First-principles data

Within r²SCAN, orthorhombic CaIr2B2 (Fddd, no. 70) is found to have a current spin polarization (I_maj − I_min)/(I_maj + I_min) of 0.0 %, a lowest plasma frequency ω_p along any direction of 1.96 eV, a maximum plasma frequency over all directions of 3.01 eV, a resistivity–mean free path product of 41.8 10⁻¹⁶ Ω m², a minimum ρλ over the transport axes of 27.8 10⁻¹⁶ Ω m² and a product of bulk resistivity and mean free path along the least favourable axis of 65.4 10⁻¹⁶ Ω m².
Within r²SCAN, of the electrons alone, at long wavelengths, tetragonal Ba4Sb2O (I4mm, no. 107) is found to have a birefringence of 0.077 and a RI of 2.818.
Within r²SCAN, orthorhombic LuYS3 (Cmcm, no. 63) is found to have a computed Kane energy at the minimum direct band gap of 0.00 eV.
Within anisotropic Eliashberg theory in PBEsol, hexagonal TiReSi (P-62m, no. 189) is found to have a T_c obtained by solving the anisotropic Eliashberg equations of 0.0 K.
monoclinic KSbBr2F2 (P2/c, no. 13) was studied in HSE06, where its computed minimum direct band gap equals 4.26 eV.
Within r²SCAN, cubic calcium chloride (Pa-3, no. 205) is found to have a net magnetic moment μ of 0.00 μB/atom.
Within PBEsol with the coupling to phonons, tetragonal MgHfBi (I4/mmm, no. 139) is found to have a Sommerfeld constant γ of 2.60 mJ/(mol K²).
Within r²SCAN, MoCoB4 (Pmma) is found to have a net magnetic moment μ of 0.00 μB/atom.